Calculated properties

With r²SCAN, we obtain for monoclinic Sn<sub>2</sub>MgNa<sub>2</sub>S<sub>6</sub> (C2/m, #12) an absolute value of the nuclear quadrupole coupling constant of magnesium of 2.53 MHz, a highest NQR transition frequency for Mg of 0.740 MHz, an electric field gradient (EFG) V<sub>zz</sub> at tin nuclei of 3.40 ×10²¹ V/m² and a η<sub>Q</sub>(Sn) of 0.07.
With r²SCAN, we obtain for rhombohedral MnNiSe<sub>3</sub> (R-3, #148) an absolute value of the nuclear quadrupole coupling constant of manganese of 3.43 MHz, a highest NQR transition frequency for Mn of 1.03 MHz, an electric field gradient (EFG) V<sub>zz</sub> at selenium nuclei of -14.1 ×10²¹ V/m² and a η<sub>Q</sub>(Se) of 0.53.
Calculations on tetragonal AlMoP (I4mm, #107) with r²SCAN yield an absolute value of the nuclear quadrupole coupling constant of aluminum of 8.35 MHz, a highest NQR transition frequency for Al of 2.51 MHz, an electric field gradient (EFG) V<sub>zz</sub> at phosphorus nuclei of 3.48 ×10²¹ V/m² and a η<sub>Q</sub>(P) of 0.00.
Calculations on tetragonal LuCaNa<sub>2</sub>F<sub>8</sub> (I-4m2, #119) with r²SCAN yield an absolute value of the nuclear quadrupole coupling constant of lutetium of 84.1 MHz, a highest NQR transition frequency for Lu of 18.0 MHz, an electric field gradient (EFG) V<sub>zz</sub> at fluorine nuclei of 3.35 ×10²¹ V/m² and a η<sub>Q</sub>(F) of 0.27.